DFT results

r²SCAN+rVV10 run on amorphous TeO2, reaction Te-O + NH3 → Te-NH2 + H-O of one molecule with one Te-O bond, at one 1.99 Å bond picked as typical, with the attacked Te bonded to 4 O, and the leaving O to 2 Te at an angle of 123° to the bond (remark: not checked against measurements; a learned potential made the glass; other bonds change too) finished: initial-state energy (molecule next to the bond) referenced to the free gas and the bare glass = 0.05 eV